Computed values

crystal  space group  theory  tantalum 5d occupation number per atom  DOS-weighted average of E − E_F over occupied Ta 5d states [eV]  cobalt 3d occupation number per atom  DOS-weighted average of E − E_F over occupied Co 3d states [eV]  iridium 5d occupation number per atom  DOS-weighted average of E − E_F over occupied Ir 5d states [eV]
TaCoIrCu  F-43m, no. 216  r2SCAN  4.0  -3.22  7.8  -1.97  8.0  -3.39